| Crystal | Case | Theory | Result |
|---|---|---|---|
| an isolated pair of neutral Sr and Sn atoms | lowest electronic state found, spin-unrestricted | scalar-relativistic r²SCAN | expectation value of S² (0.7 Å apart) 6.01; expectation value of S² (0.8 Å apart) 0.00; expectation value of S² (0.9 Å apart) 0.00; expectation value of S² (1 Å apart) 0.00; expectation value of S² (1.1 Å apart) 0.00; expectation value of S² (1.2 Å apart) 0.00 |
| isolated system of one neutral boron atom and one neutral nitrogen atom | lowest electronic state found, spin-unrestricted | scalar-relativistic r²SCAN | expectation value of S² (0.05 Å apart) 0.00; expectation value of S² (0.07 Å apart) 0.38; expectation value of S² (0.1 Å apart) 0.80; expectation value of S² (0.125 Å apart) 2.00; expectation value of S² (0.15 Å apart) 0.58; expectation value of S² (0.2 Å apart) 0.00 |
| isolated system of one neutral hydrogen atom and one neutral zinc atom | lowest electronic state found, spin-unrestricted | scalar-relativistic r²SCAN | expectation value of S² (0.6 Å apart) 0.75; expectation value of S² (0.7 Å apart) 0.75; expectation value of S² (0.8 Å apart) 0.75; expectation value of S² (0.9 Å apart) 0.75; expectation value of S² (1 Å apart) 0.75; expectation value of S² (1.1 Å apart) 0.75 |
| an isolated pair of neutral Mg and Cs atoms | lowest electronic state found, spin-unrestricted | scalar-relativistic r²SCAN | expectation value of S² (1.8 Å apart) 0.79; expectation value of S² (2 Å apart) 0.79; expectation value of S² (2.2 Å apart) 0.79; expectation value of S² (2.4 Å apart) 0.79; expectation value of S² (2.6 Å apart) 0.78; expectation value of S² (2.8 Å apart) 0.78 |
| an isolated pair of neutral Ni and Br atoms | lowest electronic state found, spin-unrestricted | scalar-relativistic r²SCAN | expectation value of S² (0.25 Å apart) 0.75; expectation value of S² (0.3 Å apart) 0.75; expectation value of S² (0.35 Å apart) 0.75; expectation value of S² (0.4 Å apart) 0.75; expectation value of S² (0.45 Å apart) 8.75; expectation value of S² (0.5 Å apart) 0.76 |
| isolated system of one neutral boron atom and one neutral iridium atom | lowest electronic state found, spin-unrestricted | scalar-relativistic r²SCAN | expectation value of S² (0.2 Å apart) 0.00; expectation value of S² (0.25 Å apart) 0.00; expectation value of S² (0.3 Å apart) 0.00; expectation value of S² (0.35 Å apart) 0.00; expectation value of S² (0.4 Å apart) 0.00; expectation value of S² (0.45 Å apart) 0.00 |
| isolated system of one neutral nickel atom and one neutral iodine atom | lowest electronic state found, spin-unrestricted | scalar-relativistic r²SCAN | expectation value of S² (0.3 Å apart) 3.75; expectation value of S² (0.35 Å apart) 1.75; expectation value of S² (0.4 Å apart) 0.75; expectation value of S² (0.45 Å apart) 0.76; expectation value of S² (0.5 Å apart) 0.76; expectation value of S² (0.6 Å apart) 0.76 |
| isolated system of one neutral silver atom and one neutral cadmium atom | lowest electronic state found, spin-unrestricted | scalar-relativistic r²SCAN | expectation value of S² (2.4 Å apart) 0.76; expectation value of S² (2.6 Å apart) 0.76 |
| isolated system of one neutral silicon atom and one neutral scandium atom | lowest electronic state found, spin-unrestricted | scalar-relativistic r²SCAN | expectation value of S² (0.15 Å apart) 3.75; expectation value of S² (0.2 Å apart) 3.75; expectation value of S² (0.25 Å apart) 3.75; expectation value of S² (0.3 Å apart) 3.75; expectation value of S² (0.35 Å apart) 0.75; expectation value of S² (0.4 Å apart) 0.75 |
| isolated system of one neutral nitrogen atom and one neutral mercury atom | lowest electronic state found, spin-unrestricted | scalar-relativistic r²SCAN | expectation value of S² (0.2 Å apart) 0.75; expectation value of S² (0.25 Å apart) 0.76; expectation value of S² (0.3 Å apart) 0.76; expectation value of S² (0.35 Å apart) 0.76; expectation value of S² (0.4 Å apart) 0.75; expectation value of S² (0.45 Å apart) 0.75 |
| an isolated pair of neutral Ne and Ca atoms | lowest electronic state found, spin-unrestricted | scalar-relativistic r²SCAN | expectation value of S² (0.125 Å apart) 0.00; expectation value of S² (0.15 Å apart) 0.00; expectation value of S² (0.2 Å apart) 0.00; expectation value of S² (0.25 Å apart) 0.00; expectation value of S² (0.3 Å apart) 0.00; expectation value of S² (0.35 Å apart) 0.00 |
| an isolated pair of neutral Ar and Sc atoms | lowest electronic state found, spin-unrestricted | scalar-relativistic r²SCAN | expectation value of S² (1.1 Å apart) 3.89; expectation value of S² (1.2 Å apart) 0.75; expectation value of S² (1.3 Å apart) 0.75; expectation value of S² (1.4 Å apart) 0.76; expectation value of S² (1.5 Å apart) 0.76; expectation value of S² (1.6 Å apart) 0.77 |